Calculated properties

We ran BLYP on Fe-site Au (Au$_{\mathrm{Fe}}$) in FeRh$_6$Pt (P4/mmm, tetragonal) (sublattice concentration 1/4) (remark: doubtful: it includes the strain energy of another functional's geometry) and found that its ΔE$_{sub}$ is 1.01 eV.
We ran r2SCAN meta-GGA on MgCdZn$_3$Te$_5$ (Cm, monoclinic) and found that its directional harmonic mean hole mass ⟨1/m$_h$*⟩⁻¹ is 0.270 m₀.
We ran DFT (PBEsol) on Nb-site Ta (Ta$_{\mathrm{Nb}}$) in Hf$_3$NbN$_4$ (R-3m, rhombohedral) (sublattice concentration 1/4) and found that its ΔE$_{sub}$ is 0.18 eV.
When a neutral Zr-site vacancy (V$_{\mathrm{Zr}}$) in Zr$_2$Sn (I4/mcm, tetragonal) (24-atom supercell) is calculated with r2SCAN meta-GGA, the average outward displacement of the defect's nearest neighbors is -0.481 Å and the largest host-atom relaxation distance is 1.405 Å.